Calculated properties

Crystal; Space group; Case; Theory; Remark; Result
gas-phase reaction Al(CH3CH(CH2)CH3)2Br → Al(CH3CH(CH2)CH3)(CH3CHCH2)Br + CH3; -; -; ωB97M-V//PBE0-D3(BJ); not checked against measurements; reaction enthalpy ΔrH at T = 298 K 326.2 kJ mol⁻¹
an isolated pair of neutral Cl and Lu atoms; -; lowest electronic state found, head-on collision, by centre-of-mass energy; scalar-relativistic MP2; "not checked against measurements; less sure, as one determinant describes the pair poorly"; minimum interatomic separation R_min in a collision at 100 eV 1.051 angstrom
CH3CHCHC(CH3)O adsorbed on Si-terminated CoSi2(111); -; -; rev-vdW-DF2; this method missed its lab check; "E_ads (negative if bound) -1.66 eV; formation energy taking CH4(g), H2O(g) and H2(g) as reference states 3.74 eV"
bixbyite In2O3; Ia-3; Y on In's site, charge +1, spin 1/2, on the In site with 6 O at a mean 2.19 Å, about C2 symmetry, nucleus: In with 5 O at 2.10 to 2.20 Å, 2.53 Å from the atom with the most spin, mean of 2 alike; DFT-HSE06; the isotropic part lacks core polarization; "smallest-magnitude principal component of the indium-115 hyperfine interaction -138 MHz; principal ¹¹⁵In hyperfine coupling constant of intermediate magnitude -141 MHz; largest-magnitude principal value of the ¹¹⁵In hyperfine tensor -142 MHz"
an Al dangling bond (backed by three N) near the interface of Si3N4 on the polar faces of Al0.25Ga0.75N; -; 0.7 Å into the Al0.25Ga0.75N from interface 1, the metal face, (0001), of Al0.25Ga0.75N against Si3N4, total charge 0, reaction: Al-H + H′2 → Al-H′ + HH′; RPBE; "one path at one site in one model; more than one step, with one saddle converged; not checked against measurements"; "barrier for the forward reaction 0.95 eV; Ea,rev 0.95 eV"
CH3 adsorbed on the Cp-precovered, Al/Ni-terminated NiAl(110) surface (2.4 Cp/nm²); -; lateral cell area: 1.64 nm²; rev-vdW-DF2; "this method missed its lab check on clean surfaces; the search may have missed a lower arrangement of the layer"; E_ads (negative if bound) -1.57 eV
Ce-doped polar orthorhombic HfO2 (Pca2₁) with Ce on 6.25% of cation sites; -; cell and ions relaxed to zero stress, single Hf30Ce2O64 SQS cell; DFT-PBEsol; -; "lattice parameter a 5.247 angstrom; lattice constant b 5.045 angstrom; lattice parameter c 5.071 angstrom"
HfZrO4; Cmmm; Na_Zr; DFT-r2SCAN; -; "no. of unpaired e⁻ (charge -1) 0.0; no. of unpaired e⁻ (charge -2) 1; no. of unpaired e⁻ (charge -3) 0.0"